Calculated properties

compound & symmetry & case & method & atomic volume [A^3/atom] \\
\hline
Yb2SO & P4/mmm & ε_biax = +2% in the (001) plane & r2SCAN & 18 \\
AgNaCl2 & R-3m & - & PBE+D3 & 22 \\
Cd2Hg2SeTe3 & R3m & ε_biax = -0.75% in the (0001) plane & PBE & 35 \\
FeCoNi & I4mm & P = 8 GPa & PBE & 11 \\